DFT results

orthorhombic Cu2SiSe3 (100) (space group Imm2, No. 44), 11.7-Å-thick slab / HISS (remark: doubtful: it includes the strain energy of another functional's geometry) / surface formation energy: 0.28 J/m2
orthorhombic Pd5Au2Cu (space group Pbam, No. 55), Li_Pd center (site 3 of 3), sublattice concentration 1/20 / r2SCAN meta-GGA / electronic DOS in a window of about ±0.4 eV centered on the Fermi energy: 0.902 states/eV per atom
cubic Pd3Sn2S2 (space group I213, No. 199) / MVS / electronic DOS in a window of about ±0.4 eV centered on the Fermi energy: 0.332 states/eV per atom
tetragonal La2Pt4InSi3 (space group P-4m2, No. 115), neutral V_Si center (4-fold site), 30-atom cell, chemical potentials of the pure elements / BEEF-vdW (remark: doubtful: it includes the strain energy of another functional's geometry) / formation energy: 1.13 eV
orthorhombic VWRhPt (space group Pmmm, No. 47) / r2SCAN meta-GGA / electronic DOS in a window of about ±0.4 eV centered on the Fermi energy: 0.588 states/eV per atom
tetragonal cobalt distannide (space group I4/mcm, No. 140), Nb_Sn center, 25% Nb-doped / r2SCAN meta-GGA / electronic DOS in a window of about ±0.4 eV centered on the Fermi energy: 0.615 states/eV per atom
MnFeAl2, slab model of the (110) surface, approximately 8 Å thick, with In on the outermost Al sites / HSE06 hybrid DFT / net magnetization: 1.49 Bohr magnetons per atom
hexagonal MoIr6Rh (space group P-6m2, No. 187) / DFT (PBEsol) / electronic DOS in a window of about ±0.4 eV centered on the Fermi energy: 0.977 states/eV per atom
monoclinic Cs2KCr3Te6 (space group C2/m, No. 12) / PBEsol+SOC / net magnetization: 0.75 Bohr magnetons per atom
tetragonal RuIrCuAl (110) (space group P4mm, No. 99), 4.0-Å-thick slab / HSE06 hybrid DFT (remark: doubtful: it includes the strain energy of another functional's geometry) / surface formation energy: 2.16 J/m2
tetragonal Y2Zn2Al (space group P4/mbm, No. 127) / r2SCAN meta-GGA / atomic volume: 21.6 Å^3/atom
monoclinic IrBiP (001) (space group P21/c, No. 14), 8.8-Å-thick slab / DFT (PBEsol) / work function: 4.53 eV
monoclinic barium bismuthate (space group C2/m, No. 12), Mo_Bi center (site 1 of 2), sublattice concentration 1/6 / WC (remark: doubtful: it includes the strain energy of another functional's geometry) / ΔE_sub: -5.46 eV
TaMo2 (space group P4/mmm), neutral Mo vacancy (next to 8 Mo), 24-atom cell / MS-B86bl / electronic DOS in a window of about ±0.4 eV centered on the Fermi energy: 0.721 states/eV per atom
tetragonal Ba2AuIn3Al4 (space group P-4m2, No. 115), neutral N_i center, 30-atom supercell / r2SCAN meta-GGA / electronic DOS in a window of about ±0.4 eV centered on the Fermi energy: 0.332 states/eV per atom
monoclinic NbWS3Se (space group P21/m, No. 11) / rVV10 / bulk modulus B_0: 53 GPa
triclinic Al5NAs3Sb (space group P1, No. 1) / AM05 / theoretical HOMO-LUMO gap: 0.000 eV
orthorhombic MgAg2Cu (space group Fmmm, No. 69) / DFT (PBEsol) / electronic DOS in a window of about ±0.4 eV centered on the Fermi energy: 0.288 states/eV per atom
rhombohedral La3PbC (space group R-3m, No. 166), Al_Pb center, sublattice concentration 1/7 / r2SCAN meta-GGA / electronic DOS in a window of about ±0.4 eV centered on the Fermi energy: 0.498 states/eV per atom
orthorhombic Ag2AsS3 (space group Imm2, No. 44) / PET-OMAD-S (machine-learned potential) (remark: without LO-TO splitting) / highest Γ-point phonon frequency: 365 cm^-1
cubic TaGe (001) (space group P213, No. 198), 7.6-Å-thick slab / DFT (PBEsol) / electronic DOS in a window of about ±0.2 eV centered on the Fermi energy: 0.536 states/eV per atom
trigonal ordered Cd0.75Zn0.25S0.5Te0.5 (11-20) (space group P3m1, No. 156), 6.4-Å-thick slab / PBEsol+D3(BJ) (remark: doubtful: it includes the strain energy of another functional's geometry) / surface formation energy: 0.57 J/m2
tetragonal Ti4RuCoCu2 (space group P4mm, No. 99) / PET-OMat-S (machine-learned potential) / VRH shear modulus G: 64.98 GPa / modulus of elasticity (Hill average): 169.8 GPa / elastic tensor component C11: 217.0 GPa / elastic tensor component C12: 119.3 GPa / elastic tensor component C13: 108.0 GPa / elastic tensor component C33: 209.9 GPa
orthorhombic TiMoSi (space group Pnma, No. 62), neutral N_i center, 24-atom cell, chemical potentials of the pure elements / HSE06 hybrid DFT (remark: doubtful: it includes the strain energy of another functional's geometry) / formation energy: 0.18 eV
TiRh3 (space group Pm-3m), Mg substituting for Rh, 1 in 24 / PET-OMat-S (machine-learned potential) / ΔE_sub: 0.39 eV
rhombohedral Sc2SbTe (space group R-3m, No. 166), neutral V_Sc center, 28-atom cell, chemical potentials of the pure elements / HSE06 hybrid DFT (remark: doubtful: it includes the strain energy of another functional's geometry) / formation energy: 0.99 eV
monoclinic ordered W0.5Mo0.5S2 (space group Pc, No. 7), two-dimensional (2D) nanosheet, layer count 2 / r2SCAN+D3(BJ) / m_e*: 0.40 m_0
tetragonal TaW2Mo (space group P4mm, No. 99) / r2SCAN meta-GGA / electronic DOS in a window of about ±0.4 eV centered on the Fermi energy: 0.415 states/eV per atom
monoclinic Eu5Pd2 (001) (space group C2/c, No. 15), 7.6-Å-thick slab / PET-OMat-S (machine-learned potential) / surface formation energy: 0.60 J/m2
rhombohedral SrIrRh2Ga4 (space group R-3m, No. 166) / DFT (PBEsol) / electronic DOS in a window of about ±0.2 eV centered on the Fermi energy: 0.398 states/eV per atom / VRH shear modulus G: 54.73 GPa / modulus of elasticity (Hill average): 138.6 GPa / elastic tensor component C11: 222.5 GPa / elastic tensor component C12: 89.28 GPa / elastic tensor component C13: 51.55 GPa
tetragonal Zr4RuRh (110) (space group P4/mmm, No. 123), 4.6-Å-thick slab / r2SCAN meta-GGA / nearest-neighbor distance averaged over all atoms: 2.601 angstrom / geometric slab thickness excluding atomic radii: 2.260 angstrom / minimum distance between any two atoms: 2.584 angstrom
Sb4As2Te3Se (space group Cm) / rev-vdW-DF2 / ΔE_f: -0.07 eV per atom